First-principles data

| Formula | Space group | Functional | Spectral reflectance R(λ) at 450 nm [%] | Spectral reflectance R(λ) at 550 nm [%] | Spectral reflectance R(λ) at 633 nm [%] | Spectral reflectance R(λ) at 650 nm [%] |
|---|---|---|---|---|---|---|
| Y2Zn5In | Cmcm | r²SCAN | 47 | 51 | 56 | 58 |
| Y2Ni4In3 intermetallic | Cmce, #64 | r²SCAN | 49 | 49 | 53 | 54 |
| MgRh2Sn intermetallic | Fm-3m, #225 | r²SCAN | 43 | 52 | 47 | 47 |
| zirconium titanium oxide (Zr3TiO) | Pm-3m, #221 | r²SCAN | 60 | 62 | 60 | 60 |
| Y3Ga9Al2 intermetallic | Immm, #71 | r²SCAN | 64 | 65 | 67 | 68 |
| Ca3Zn2 | P42/mnm | r²SCAN | 59 | 73 | 76 | 76 |
| iron phosphide (FeP3) | Im-3, #204 | r²SCAN | 44 | 41 | 38 | 38 |
| Mg6NiIn3 intermetallic | Pnnm, #58 | r²SCAN | 76 | 76 | 75 | 75 |